CuAu-I Ga<sub>0.5</sub>Al<sub>0.5</sub>As, Ti dopant on a Ga site, chemically ordered alloy by r2SCAN => distance from the Ti atom to its nearest neighbour, As (charge +1) 2.48 Å, displacement of the Ti atom from the lattice site (charge +1) 0.03 Å, distance from the Ti atom to its nearest neighbour, As (charge 0) 2.51 Å, displacement of the Ti atom from the lattice site (charge 0) 0.01 Å, distance from the Ti atom to its nearest neighbour, As (charge -1) 2.54 Å, displacement of the Ti atom from the lattice site (charge -1) 0.01 Å